Ag2InAlTe4(001) surface (I-4, tetragonal), terminated by half a layer of AgIn over 2 Te
functional: r2SCAN+rVV10
mean surface energy γ: 0.60 J/m^2
energy separation of unfilled surface states below the conduction-band bottom: 0.46 eV
average tensile surface stress (τ11 + τ22)/2: 0.6 N/m

Ho2CoIn8(001) surface (P4/mmm, tetragonal), terminated by 2 In over Co and, on the other side, terminated by HoIn over 2 In
functional: r2SCAN
mean surface energy γ: 0.93 J/m^2
average tensile surface stress (τ11 + τ22)/2: 1.5 N/m